DFT results

Crystal & Space group & System & Method & Result \\
\hline
monoclinic AsRhSb & P2_1/c & gap: HSE06, wavelength: 589, thickness: 500 & r²SCAN & calculated Kane parameter E_p for the transition across the lowest direct bandgap 0.17 eV \\
hexagonal NaS7SiY3 & P6_3 & - & r²SCAN & calculated Kane parameter E_p for the transition across the lowest direct bandgap 0.02 eV \\
monoclinic CdCsCuI6 & P2 & - & r²SCAN+rVV10 & calculated Kane parameter E_p for the transition across the lowest direct bandgap 2.76 eV \\
rhombohedral AsB2P & R3m & - & r²SCAN & calculated Kane parameter E_p for the transition across the lowest direct bandgap 0.62 eV \\
monoclinic F5RbSn2 & Cm & - & r²SCAN+rVV10 & calculated Kane parameter E_p for the transition across the lowest direct bandgap 1.76 eV \\
trigonal AgCsF6Sn & P312 & - & r²SCAN & calculated Kane parameter E_p for the transition across the lowest direct bandgap 0.02 eV \\
rhombohedral Ag3As2K3 & R-3m & - & r²SCAN+rVV10 & calculated Kane parameter E_p for the transition across the lowest direct bandgap 3.88 eV; calculated absorption onset relative to the band gap 0.02 eV \\
orthorhombic Br4NaSb & Pnna & - & r²SCAN+rVV10 & calculated Kane parameter E_p for the transition across the lowest direct bandgap 0.00 eV \\
tetragonal AlLiO4Ti & P4_122 & - & r²SCAN & calculated Kane parameter E_p for the transition across the lowest direct bandgap 0.05 eV \\
AlOI & Pca21 & gap: G0W0, wavelength: 230, thickness: 500 & r²SCAN+rVV10 & calculated Kane parameter E_p for the transition across the lowest direct bandgap 0.55 eV \\
KNbS2 & P63/mmc & - & r²SCAN+rVV10 & calculated Kane parameter E_p for the transition across the lowest direct bandgap 3.00 eV \\
rhombohedral AsHSr2 & R-3m & - & r²SCAN & calculated Kane parameter E_p for the transition across the lowest direct bandgap 0.05 eV; calculated absorption onset relative to the band gap 0.51 eV \\